Computed values

[r2SCAN on r2SCAN+rVV10 geometries] clean monoclinic HfO₂(001) surface, reacted BF3 (split into BF2 (on Hf and O) and F (on Hf)), adsorbed at a surface density of 0.95 × 10¹⁴ per cm² (remark: the surface is metastable, as it has a lower form; other products may be lower): adsorbate-induced VL shift vs. the surface before adsorption = 0.74 eV
[r2SCAN on r2SCAN+rVV10 geometries] α-cristobalite SiO2(101) with 4.9 single silanols per nm², adsorbed product of the step O-GaEt2* → O-Ga(CH2CH2)* + C2H6 (earlier: GaEt3 binds at O-H and loses Et as C2H6), coverage 0.61 per nm² (remark: the product may have lower forms): adsorbate-induced VL shift vs. the surface before adsorption = 0.02 eV